First-principles data

ordered Cd$_{0.5}$Zn$_{0.5}$Te (P$\bar{4}$m2, #115), neutral Te$_{\mathrm{Cd}}$ center, 32-atom simulation cell by DFT-r2SCAN -> mean radial shift ⟨Δr⟩ of the defect's first neighbours (negative if inward) 0.176 angstrom, maximum host-atom displacement Δr$_{max}$ 0.311 angstrom
ordered AlAs$_{0.5}$Sb$_{0.5}$ (P3m1, #156), neutral V$_{\mathrm{As}}$ center (site 2 of 3), 48-atom simulation cell by DFT-PBEsol -> mean radial shift ⟨Δr⟩ of the defect's first neighbours (negative if inward) -0.417 angstrom, maximum host-atom displacement Δr$_{max}$ 1.118 angstrom
GeSiN$_{2}$O (Cm, #8), neutral V$_{\mathrm{O}}$ center (next to 2 Ge), 30-atom simulation cell by DFT (LDA) -> mean radial shift ⟨Δr⟩ of the defect's first neighbours (negative if inward) -0.271 angstrom, maximum host-atom displacement Δr$_{max}$ 0.306 angstrom
NbW2 (I4/mmm), neutral W vacancy, 27-atom cell by DFT-PBE -> mean radial shift ⟨Δr⟩ of the defect's first neighbours (negative if inward) -0.055 angstrom, maximum host-atom displacement Δr$_{max}$ 0.075 angstrom
ordered Mg$_{0.75}$Zn$_{0.25}$O (R$\bar{3}$m, #166), neutral V$_{\mathrm{Mg}}$ center (site 2 of 2), 32-atom simulation cell by DFT-PBEsol -> mean radial shift ⟨Δr⟩ of the defect's first neighbours (negative if inward) 0.110 angstrom, maximum host-atom displacement Δr$_{max}$ 0.110 angstrom
CrNb3S6 (P6322), neutral S vacancy, 40-atom cell by DFT-PBEsol -> mean radial shift ⟨Δr⟩ of the defect's first neighbours (negative if inward) 0.022 angstrom, maximum host-atom displacement Δr$_{max}$ 0.092 angstrom
TiWAl$_{6}$ (C2/m, #12), neutral V$_{\mathrm{Al}}$ center (next to 8 Al, 3 Ti and 1 W), 24-atom simulation cell by DFT-r2SCAN -> mean radial shift ⟨Δr⟩ of the defect's first neighbours (negative if inward) -0.039 angstrom, maximum host-atom displacement Δr$_{max}$ 0.152 angstrom
rokühnite (H$_{4}$FeO$_{2}$Cl$_{2}$), neutral V$_{\mathrm{O}}$ center, 36-atom simulation cell by DFT-PBE -> mean radial shift ⟨Δr⟩ of the defect's first neighbours (negative if inward) -0.756 angstrom, maximum host-atom displacement Δr$_{max}$ 0.828 angstrom
PbSi$_{2}$C$_{3}$ (P6$_{3}$mc, #186), neutral Si$_{\mathrm{Pb}}$ center, 36-atom simulation cell by DFT-PBEsol -> mean radial shift ⟨Δr⟩ of the defect's first neighbours (negative if inward) -0.271 angstrom, maximum host-atom displacement Δr$_{max}$ 0.324 angstrom
ordered In$_{0.5}$Ga$_{0.5}$N (R3m, #160), neutral V$_{\mathrm{Ga}}$ center, 28-atom simulation cell by DFT-PBEsol -> mean radial shift ⟨Δr⟩ of the defect's first neighbours (negative if inward) 0.327 angstrom, maximum host-atom displacement Δr$_{max}$ 0.385 angstrom
TaMoN$_{2}$ (P3m1, #156), neutral V$_{\mathrm{Mo}}$ center (site 2 of 2), 32-atom simulation cell by DFT-PBE -> mean radial shift ⟨Δr⟩ of the defect's first neighbours (negative if inward) 0.025 angstrom, maximum host-atom displacement Δr$_{max}$ 0.117 angstrom
Sc4InN5 (C2/m), neutral N vacancy (next to 2 In and 4 Sc), 30-atom cell by DFT-PBE -> mean radial shift ⟨Δr⟩ of the defect's first neighbours (negative if inward) 0.050 angstrom, maximum host-atom displacement Δr$_{max}$ 0.139 angstrom
NbSi3C4 (P3m1), neutral Si-on-Nb antisite, 32-atom cell by DFT-r2SCAN -> mean radial shift ⟨Δr⟩ of the defect's first neighbours (negative if inward) -0.167 angstrom, maximum host-atom displacement Δr$_{max}$ 0.210 angstrom
MnS (R-3m), neutral Mn vacancy, 28-atom cell by DFT-PBEsol -> mean radial shift ⟨Δr⟩ of the defect's first neighbours (negative if inward) 0.111 angstrom, maximum host-atom displacement Δr$_{max}$ 0.146 angstrom
TaW$_{2}$Mo$_{2}$N$_{5}$ (P3m1, #156), neutral V$_{\mathrm{Mo}}$ center (site 2 of 2), 40-atom simulation cell by DFT-PBE -> mean radial shift ⟨Δr⟩ of the defect's first neighbours (negative if inward) 0.041 angstrom, maximum host-atom displacement Δr$_{max}$ 0.155 angstrom
MgCdZn$_{4}$O$_{6}$ (P2/m, #10), neutral Mg$_{\mathrm{Zn}}$ center (site 2 of 2), 24-atom simulation cell by DFT-PBEsol -> mean radial shift ⟨Δr⟩ of the defect's first neighbours (negative if inward) -0.019 angstrom, maximum host-atom displacement Δr$_{max}$ 0.026 angstrom